formula & symmetry & system & method & remark & result \\
\hline
BaAu$_2$Si & P6$_3$/mmc, No. 194 & on the lattice of BaNi2Si & DFT (PBEsol) & - & calculated bandgap 0.00 eV \\
CuGeSe$_2$ & R$\bar{3}$m, No. 166 & - & PET-OMAD-S (machine-learned potential) & - & lowest optical-branch frequency at the BZ center (negative for an imaginary mode) -37.92 1/cm \\
VTaGe & I4/mmm & - & MACE-MPA-0 (machine-learned potential) & without LO-TO splitting & highest phonon wavenumber at q = 0 (without LO–TO splitting) 265 1/cm \\
Cs2NaFeF6 & Fm-3m & - & DFT (PBEsol) & - & G$_{Hill}$ 20.56 GPa; E$_{Hill}$ 52.71 GPa; single-crystal elastic constant C11 61.25 GPa; single-crystal elastic constant C12 29.77 GPa; single-crystal elastic constant C44 24.59 GPa; maximum spin magnetic moment on a single atom 4.039 Bohr magnetons \\